Calculations on the reaction O-Mn(EtCp)* + H2S → O-Mn(SH)* + EtCpH (co-reactant's ligand exchange; following O-H* + Mn(EtCp)2 → O-Mn(EtCp)* + EtCpH; the grafted Mn is bonded to one O and one OH of the surface) on SiO2(101) surface (α-cristobalite) bearing 4.9 OH/nm² as single silanols (surface supercell of 1.63 nm²) with r2SCAN+rVV10 (remark: not checked against measurements) yield a ΔE_ads before reaction (negative if bound) of -0.51 eV, an E(separated products) − E(separated reactants) of 0.21 eV, a reaction energy for the lowest-energy site found, between separated reactants and separated products of 0.00 eV, a reaction energy from separated reactants to adsorbed products, before desorption of -0.65 eV and a desorption energy of the gas-phase product of 0.86 eV.
With r2SCAN+rVV10, we obtain for the reaction GeH3C4H9(g) → GeH2C4H9* + H* (dissociative adsorption; GeH2C4H9 goes to the Si adatom and H to the Si rest atom) at an adatom and the nearest rest atom (bare Si and bare Si) on clean Si(111)-2×2 with adatoms (1.54 nm² cell) (remark: not checked against measurements) a ΔE_ads before reaction (negative if bound) of -0.54 eV and a ΔE_rxn from the separated reactants to the product of -2.20 eV.